First-principles data

Crystal & Space group & Method & Result \\
\hline
Co5SbO8 & C2/c & r²SCAN+U & mean Co Bader volume 9.7 Å3; mean Sb Bader volume 8.8 Å3; mean O Bader volume 12.2 Å3 \\
Y$_3$FeC$_4$ & Immm & r2SCAN & mean Y Bader volume 14.1 Å3; mean Fe Bader volume 13.9 Å3; mean C Bader volume 13.5 Å3 \\
Cs$_2$BaU$_2$Se$_7$ & I4/mmm & r²SCAN+rVV10 & cell volume per atom 35 Å3/atom \\
Y$_4$PtSeS$_2$ & P2/m & r2SCAN & reflectance at a wavelength of 450 nm 26 %; reflectance at a wavelength of 550 nm 30 %; reflectance at a wavelength of 633 nm 33 %; reflectance at a wavelength of 650 nm 33 % \\